First-principles data

K4Ce3PmS8 (space group R-3m, rhombohedral) by r2SCAN+rVV10 shifted to the HSE06 gap → no(589 nm) 2.11, n (E ∥ c, λ = 589 nm) 1.99
LaPtZnGe2 (space group P4/nmm) by r²SCAN → platinum electric field gradient (Vzz) -6.33 ×10²¹ V/m², electric field gradient asymmetry η at the platinum nucleus 0.00
In2Se3-tet/CdI2 heterobilayer by r2SCAN+rVV10 → interface dipole (ID) 0.045 eV
PdPt2Zn8 (space group Immm) by r²SCAN → platinum electric field gradient (Vzz) 8.47 ×10²¹ V/m², electric field gradient asymmetry η at the platinum nucleus 0.19
1T-TiSe2 (space group P-3m1) by r2SCAN0 → formation enthalpy -1.37 eV atom⁻¹
MgIrGa4 (space group Pmma, orthorhombic) by r²SCAN → iridium electric field gradient (Vzz) -4.25 ×10²¹ V/m², electric field gradient asymmetry η at the iridium nucleus 0.39
Ca4AuAl (space group P21/m, monoclinic) by r²SCAN → gold electric field gradient (Vzz) 10.6 ×10²¹ V/m², electric field gradient asymmetry η at the gold nucleus 0.06, unsigned quadrupole coupling constant (QCC) of Au 141 MHz, highest NQR transition frequency for Au 70.4 MHz
amorphous Al0.8La0.2O1.09N0.27 gate dielectric on GaN by r²SCAN (remark: a learned potential made the glass) → insulator mass density ρ 3.785 g/cm^3, optical dielectric constant of the insulator 3.326
SrSO4 (space group P21/c), at 300 K by r²SCAN → a-axis phonon thermal conductivity κph 2.4 W m⁻¹ K⁻¹, b-direction phonon thermal conductivity kph 1.8 W m⁻¹ K⁻¹, lattice thermal conductivity along the c axis 2.1 W m⁻¹ K⁻¹ [lab value: SrSO4 (celestite, Pnma): thermal conductivity = 1.88 W/(m K) (single crystal, 273 K, crystal orientation unknown)]
Rb2(C6HO4Cl2)2(C6H2O4Cl2)·6H2O (space group P-1, triclinic) by r2SCAN+rVV10 shifted to the HSE06 gap → α_dir(589 nm) 14 per μm
Mg3AuAl3Ge2 (space group P-62m, hexagonal) by r²SCAN → unsigned quadrupole coupling constant (QCC) of Au 56.4 MHz, highest NQR transition frequency for Au 28.2 MHz
SrMn3O6 (space group Cc, monoclinic) by r²SCAN → Weiss constant θ 39 K
Ca3Fe2O5Cl2 (space group I4/mmm, tetragonal) by r2SCAN+SOC → orbital contribution to the Fe magnetic moment with spins oriented along the c axis 0.016 Bohr magnetons, orbital magnetic moment of iron with spins along [1 −1 0] 0.017 Bohr magnetons
TaNb14Fe (space group P4/mmm, tetragonal) by r2SCAN+SOC → orbital contribution to the Fe magnetic moment with spins oriented along the c axis 0.057 Bohr magnetons, μ_orb of Fe (spins ∥ a) 0.059 Bohr magnetons
MgSO4 (space group Cmcm, orthorhombic) by r²SCAN → hole polaron effective mass 10 mₑ
Tl3AsO4 (space group P63) by r²SCAN → Tl root mean square displacement (1D RMSD) at 0 K 0.044 Å, As root mean square displacement (1D RMSD) at 0 K 0.042 Å, O root mean square displacement (1D RMSD) at 0 K 0.070 Å
FeRhPdPt (space group I-4m2, tetragonal) by r²SCAN → platinum electric field gradient (Vzz) -1.05 ×10²¹ V/m², electric field gradient asymmetry η at the platinum nucleus 0.00
CsFeBP2O8(OH) (space group P21/c, monoclinic) by r2SCAN+SOC → magnetocrystalline anisotropy coefficient 0.033 MJ/m³, magnetocrystalline anisotropy (MCA) 0.040 meV per magnetic atom
Ti(0001) contact to 1L BiOI by r2SCAN+rVV10 with HSE06 band edges (remark: this method failed a lab check: a barrier's change between two contacts, against spectra) → Schottky barrier height for electrons -0.721 eV
CeYZn2As2O2 (space group P4mm, tetragonal) by r²SCAN → energy above the ground-state hull 6 meV per atom
Ba3InRh2O9 (space group P63/mmc, hexagonal) by HSE06 → calculated Eg^dir 0.97 eV
MgSnO3 (space group R3c, rhombohedral), vacant Mg site (Va_Mg) by HSE06 (remark: further charges may be stable) → charge-state transition level (0/-) referenced to the VBM 1.55 eV, charge-state transition level (0/-) under the CBM 2.60 eV
Cu2GaAlO4 (space group P-3m1) by r2SCAN+SOC → intrinsic Seebeck coefficient at 900 K -509 μV/K
Tl2Hg2NiCl8 (space group C2/m, monoclinic) by r2SCAN+U+rVV10 → formation enthalpy -0.94 eV atom⁻¹